Calculated properties

According to PW91, a sheet of Pt3S3Te2Se has a calculated smallest direct gap of 1.242 eV. According to r2SCAN, ordered InCl0.5Br0.5 (P4/mmm, tetragonal) has a calculated smallest direct gap of 1.453 eV. At the PBE level, titanium dioxide (TiO2) (Fd-3m, cubic) (biaxial ε_∥ = -2.25%, (110) plane) shows a calculated smallest direct gap of 3.355 eV. As measured, unstrained TiO2 (anatase, I41/amd) has a smallest direct gap of 3.5 eV. According to HSE06, PbSi4C5 (R3m, rhombohedral) (biaxial ε_∥ = -3.6%, (0001) plane) (remark: doubtful: the step to a band edge, which was taken from another method's bands, may not hold here) has a calculated smallest direct gap of 1.035 eV. According to PBE+SOC, lead titanate (PbTiO3) (Amm2, orthorhombic) (biaxial ε_∥ = -2%, (001) plane) has a calculated smallest direct gap of 2.595 eV. According to GW (G₀W₀@PBEsol), cubic perovskite barium titanate (biaxial ε_∥ = -2%, (111) plane) has a calculated smallest direct gap of 3.187 eV. Measurements on unstrained BaTiO3 (Pm-3m) find a band gap of 3.41 eV (thermal gap from high-temperature equilibrium conductivity (above 600 C), conductivity minimum vs PO2). At the GW (G₀W₀@PBE) level, rock-salt barium selenide (Fm-3m, cubic) (+1.5% biaxial (001) strain at constant perpendicular cell length) shows a calculated smallest direct gap of 3.323 eV. Experimentally, unstrained BaSe (NaCl structure, Fm-3m) has a smallest direct gap of 3.66 eV (2 K, at X). At the r²SCANh level, ordered Sc0.5In0.5N (P-6m2, hexagonal) shows a calculated smallest direct gap of 1.712 eV.